trigonal AgZnGa (P3m1) by LDA -> average volume per atom 15.3 A^3/atom